Calculations on CoNi₃Pd₂ (P3m1) (on the lattice of CoNi3Cu2) with PBEsol yield a density of states within about 0.2 eV of the Fermi energy of 1.204 states/eV per atom, a spin polarisation near the Fermi level of -56.48 % and a maximum site-projected spin moment of 1.659 μB.
Calculations on SnSi6C (P3m1) with r2SCAN+SOC yield a density of states within about 0.2 eV of the Fermi energy of 0.139 states/eV per atom.
With optB88-vdW, we obtain for Zr₄PdAu (P4/mmm) a density of states within about 0.2 eV of the Fermi energy of 0.569 states/eV per atom.
With r²SCAN, we obtain for Z-phase TaCrN (-0.75% biaxial strain in the (001) plane) a density of states within about 0.2 eV of the Fermi energy of 0.336 states/eV per atom, a ΔE vs. the undeformed cell of 3.274 meV per atom and a mean biaxial stress (tension positive) of -6.374 GPa.
With r²SCAN, we obtain for K3O4Cl (I4/mmm) a density of states within about 0.2 eV of the Fermi energy of 1.505 states/eV per atom.
Calculations on Li₅Pd (P-62m) (on the lattice of Mg5Pd) with LDA yield a density of states within about 0.2 eV of the Fermi energy of 0.361 states/eV per atom.
With HSEsol+SOC, we obtain for TiZrNi₂ (Amm2) (on the lattice of ScZrNi2) a density of states within about 0.2 eV of the Fermi energy of 0.684 states/eV per atom and a mean carrier speed at the Fermi energy of 3.129 10⁵ m/s.
With SOGGA, we obtain for BaMg₂AgAu (I4mm) a density of states within about 0.2 eV of the Fermi energy of 0.503 states/eV per atom.